1. gallium nitride, Zn_Ga-V_N associate, charge +1, spin 1/2, about Cs symmetry, nucleus: Ga with 3 N at 1.90 Å, with the most spin, mean of 2 alike: PBEsol on HSE06 geometries (remark: this charge is never the stable one; the isotropic part lacks core polarization) ⁶⁹Ga isotropic hyperfine coupling 171 MHz, axial hyperfine coupling constant b of ⁶⁹Ga (with A∥ = a + 2b) 32.1 MHz